First-principles data

formula & space group & case & functional & remark & result \\
\hline
S$_4$SnZr & Imma & (110)-oriented surface, slab thickness = 7.7 Å & MACE-MPA-0 (machine-learned potential) & - & surface energy 0.36 J/m² \\
BS$_2$SeY$_4$ & Cmmm & - & r2SCAN & - & mean distance from S to its 6 nearest neighbours 2.794 Å \\
CrF$_6$K$_2$Li & Fm-3m & Pt$_\text{Cr}$ center, 1/4 substitution & r2SCAN & doubtful: two programs disagree under PBEsol & net spin moment of the cell 10 μB \\
antiperovskite Sr3SnO & Pm-3m & S substituting for O, 1 in 7 & PBEsol & - & substitution energy 2.47 eV \\
IrPt$_8$ & I4/mmm & - & r2SCAN & - & calculated band gap 0.00 eV \\
AsMnSe & P2$_1$/c & (001)-oriented surface, slab thickness = 5.3 Å & HISS & - & calculated band gap 0.00 eV \\
AuMn$_4$Rh$_3$Sb$_4$ & P-43m & - & PBEsol & - & energy of mixing from MnRhSb and MnAuSb in the F-43m structure -24.5 meV/atom \\
PtSe$_2$TaTe$_2$ & Pm & sheet, 1L nanosheet & rev-vdW-DF2 & doubtful: the average over energy may be far from the value at the Fermi level itself, and can even change the other way & density of states within about 0.2 eV of the Fermi level 0.587 states/eV per atom \\
HfS$_8$Sn$_2$Zr & C2/m & Zr$_\text{Sn}^{0}$ center, cell size N$_{atoms}$ = 24 & r2SCAN & - & mean outward shift of the defect site's first shell of neighbours -0.003 Å; largest shift of a host atom 0.067 Å \\
B$_2$CRh$_2$Y & I4/mmm & (100)-oriented surface, slab thickness = 5.6 Å & SCAN+rVV10 & - & work function 4.34 eV \\
chalcopyrite AISe & - & Mo$_\text{In}$ center, 1/8 substitution & r2SCAN & - & substitution energy 2.33 eV \\
CuZnOS & P3m1 & (11-20) surface, 6.6 Å film & LDA & - & work function 5.98 eV \\